According to ωB97M-V//ωB97X-D3(BJ), the gas-phase dissociative ionization e⁻ + SiF2(OSiH3) → SiF2⁺ + SiH3O + 2 e⁻ (remark: not checked against measurements) has a 0 K thermochemical threshold energy of 14.18 eV.

According to CCSD(T)//ωB97X-D3(BJ), the electron-induced heterolytic cleavage NbOCl3 → NbCl3⁺ + O⁻ in the gas phase (remark: not checked against measurements; some of this molecule's thresholds have a large triples correction) has a 0 K thermochemical threshold energy of 14.25 eV.

At the CCSD(T)//ωB97X-D3(BJ) level, the reaction GeBrI(g) + e⁻ → GeBr⁻(g) + I(g) (remark: not checked against measurements) shows a 0 K thermochemical threshold energy of 1.25 eV.

According to ωB97M-V//ωB97X-D3(BJ), the electron-induced heterolytic cleavage TiF3(NH2) → TiF2(NH2)⁺ + F⁻ in the gas phase (remark: not checked against measurements) has a 0 K thermochemical threshold energy of 10.52 eV.

According to PBE0-D3(BJ)//ωB97X-D3(BJ), the gas-phase dissociative electron attachment e⁻ + IrMe2 → IrMe + CH3⁻ (remark: not checked against measurements) has a 0 K thermochemical threshold energy of 2.76 eV.

At the CCSD(T)//ωB97X-D3(BJ) level, the electron-induced heterolytic cleavage SiH2F → SiH2⁺ + F⁻ in the gas phase (remark: not checked against measurements) shows a 0 K thermochemical threshold energy of 11.13 eV.

At the B2GP-PLYP-D3(BJ)//ωB97X-D3(BJ) level, the gas-phase dissociative ionization e⁻ + AcOMe → CH3OC(O)CH2 + H⁺ + 2 e⁻ (parent molecule: methyl acetate) (remark: this method's mean absolute error is over its lab check's limit) shows a 0 K thermochemical threshold energy of 17.69 eV.

At the CCSD(T)//ωB97X-D3(BJ) level, dissociative electron ionisation of an isolated PH(OH) molecule into P(OH)⁺, atomic hydrogen and 2 outgoing electrons (remark: not checked against measurements) shows a 0 K thermochemical threshold energy of 11.54 eV.

According to r2SCAN-D4//ωB97X-D3(BJ), the gas-phase dissociative ionization e⁻ + Ru(C4H6)(CO)2 → Ru(CO)2 + 1,3-C4H6⁺ + 2 e⁻ (ligand: butadiene) (remark: not checked against measurements) has a 0 K thermochemical threshold energy of 11.40 eV.

At the PBE0-D3(BJ)//ωB97X-D3(BJ) level, the gas-phase dissociative ionization e⁻ + BMe2(OH2) → BMe(OH2) + CH3⁺ + 2 e⁻ (remark: not checked against measurements; a ligand is only loosely held, with no true bond) shows a 0 K thermochemical threshold energy of 13.44 eV.

According to B2GP-PLYP-D3(BJ)//ωB97X-D3(BJ), the gas-phase dissociative electron attachment e⁻ + ZnMe(CF3) → Zn(CF3) + CH3⁻ (remark: not checked against measurements) has a 0 K thermochemical threshold energy of 3.15 eV.

At the r2SCAN-D4//ωB97X-D3(BJ) level, the gas-phase dissociative ionization e⁻ + Mo(NtBu)2H → Mo(NtBu)H + NtBu⁺ (rearranged) + 2 e⁻ (remark: not checked against measurements; the double hybrid and the other functionals disagree) shows a 0 K thermochemical threshold energy of 10.67 eV.